Simulation summary

adsorbed atomic H on Al-terminated Al3Ti(110) precovered with CH3CH(CH3)O at 3.6 × 10¹⁴ cm⁻², A = 1.4 nm² | rev-vdW-DF2 | shortest H–Al bond length between adsorbate and surface: 1.80 Å | shortest H–Ti bond length between adsorbate and surface: 1.88 Å